First-principles data

Task: estimate the DFT-r2SCAN result for Cl substituting for Si at the coincidence interface of B20 CoSi(001) with Ti-terminated TiN(111) (most stable site, one solute atom per 1.15 nm², matched at 6:15 surface cells, rotated by 0°, TiN strained by 1.5% and -2.4%) (remark: an idealized interface, with no sites tried inside the TiN; may not be fully relaxed; the host has moments that may be an artifact; the interface was relaxed in a higher electronic state).
Answer: d_min(Cl-Co) at the Cl solute 2.17 Å, d_min(Cl-Ti) at the Cl solute 2.32 Å, d_min(Cl-Si) at the Cl solute 2.67 Å, Bader partial charge of the Cl impurity atom -0.80 e, local magnetic moment of the Cl solute from Hirshfeld analysis 0.02 μ_B and Voronoi atomic volume of segregated Cl 13.9 Å3